Computed values

| formula | space group | theory | wire grid's extinction ratio at 193 nm [dB] | wire grid's transmittance at 193 nm [%] |
|---|---|---|---|---|
| AgSn4 | Ccce | Meep, on r2SCAN | 4.5 | 26 |
| MgNi4O8 | R-3m | Meep, on r2SCAN+U with the gap of HSE06 | 11.2 | 23 |